DFT results

Ag4Rh in I4/m
functional: HISS
computed band gap: 0.00 eV